First-principles data

When a surface Co atom (bonded to H and 9 Co; level with the adsorbate-free surface's top heavy atom; one of 3 alike) beside reacted EtSH (split into C2H5S (on Co) and H (on Co)) on bare Co(0001) (coverage 1.19 per nm²) is calculated with RPBE ΔSCF on r2SCAN+rVV10 geometries (remark: its lab check passed, but had no case like this; other products may be lower; about the mean of a spin-split line), the Co 2p3/2 BE shift from the substrate signal is -0.15 eV.

When a surface Co atom (bonded to 7 Si, and to Cl of the adsorbate; 0.5 Å below the adsorbate-free surface's top heavy atom) beside reacted SiMeCl3 (split into CH3Cl2Si (on Co and Si) and Cl (on Co and Si)) on bare CoSi2(111), ending in a Si-Co-Si trilayer (coverage 0.91 per nm²) is calculated with PBEsol ΔSCF on r2SCAN+rVV10 geometries (remark: its lab check passed, but had no case like this; other products may be lower), the Co 2p3/2 BE shift from the substrate signal is -0.24 eV.